First-principles data

When Ag2HgGeSe4 [I-42m] is calculated with DFT-HSE06, the density is 7.218 g/cm^3, the average distance from each atom to its closest neighbor is 2.582 Å, the unit-cell edge length a is 7.437 Å, the cell parameter along the c axis is 6.695 Å and the ⟨d⟩ from the Ag site to its 14 NNs is 3.374 Å.

We ran DFT-r2SCAN on lanthanum cobalt aluminum germanide (LaCoAl4Ge2) [R-3m] and found that its density is 4.826 g/cm^3, its average distance from each atom to its closest neighbor is 2.536 Å, its unit-cell edge length a is 4.097 Å, its cell parameter along the c axis is 32.02 Å and its ⟨d⟩ from the Co site to its 8 NNs is 2.447 Å.

When Heusler TiRu2Al is calculated with DFT-r2SCAN, the density is 8.297 g/cm^3, the average distance from each atom to its closest neighbor is 2.621 Å, the unit-cell edge length a is 6.053 Å and the ⟨d⟩ from the Ti site to its 8 NNs is 2.621 Å.

When HfSeH2 [R3m] is calculated with DFT-PBEsol, the density is 9.202 g/cm^3, the average distance from each atom to its closest neighbor is 2.161 Å, the unit-cell edge length a is 3.452 Å, the cell parameter along the c axis is 13.61 Å and the ⟨d⟩ from the Se site to its 14 NNs is 2.850 Å.